Computed values

At the r²SCAN-D4//ωB97X-D3(BJ) level, electron-impact ion-pair formation from gas-phase MoOCl(NH2) yielding MoOCl⁺ and NH2⁻ (remark: not checked against measurements; a ground state's spin is unsure) shows a 0 K thermochemical limit for the reaction of 11.46 eV.